HISS+SOC predicts that ZnCdMgTe3 in Imm2, orthorhombic has a theoretical band gap of 2.22 eV.
DFT (PBEsol) predicts that ordered ZrZnGa0.5Al0.5 in P-6m2, hexagonal has a theoretical band gap of 0.00 eV.
rVV10 gives Ga2CdGeO6 in P-3m1, trigonal a theoretical band gap of 0.00 eV.
WC predicts that C40 chromium disilicide in P6_222, hexagonal (-1.5% biaxial strain in the (0001) plane) has a theoretical band gap of 0.39 eV. When unstrained CrSi2 (P6222) is measured, the band gap is 0.3 eV (300 K).
hybrid DFT (HSE06) predicts that Ba3SrTa2Se9 in P-3m1 has a theoretical band gap of 0.84 eV.
DFT (r2SCAN) predicts that Ga3NP2 in Imm2, orthorhombic (on the lattice of Al3NP2) has a theoretical band gap of 0.76 eV.
DFT (PBEsol) predicts that AuAgTi4Zr6 in I4/mmm, tetragonal has a theoretical band gap of 0.00 eV.
hybrid DFT (HSE06) predicts that Ba2Ag2PAs in Amm2 has a theoretical band gap of 0.79 eV.
GAM gives ordered Hg0.25Zn0.75S0.25Te0.75 in P3m1, trigonal a theoretical band gap of 0.00 eV.
DFT-LDA predicts that Sn8Au2PdNi in I4/mmm, tetragonal has a theoretical band gap of 0.00 eV.
HISS predicts that Au3Lu2Ca in P4/mmm, tetragonal has a theoretical band gap of 0.00 eV.
MS0 gives TiCdCu2S2Se2 in Fmm2, orthorhombic (on the lattice of Cu2ZnTiS2Se2) a theoretical band gap of 0.77 eV.
hybrid DFT (HSE06) predicts that ordered AuIn0.2Al0.8 in P4/mmm, tetragonal has a theoretical band gap of 0.00 eV.
hybrid DFT (HSE06) gives YMoN3 in Ama2 (-0.75% biaxial strain in the (010) plane) a theoretical band gap of 1.98 eV.
hybrid DFT (HSE06) gives GaNbO4 in Cmcm a theoretical band gap of 5.21 eV.
hybrid DFT (HSE06) predicts that GaBP2 in P3m1, trigonal has a theoretical band gap of 0.84 eV.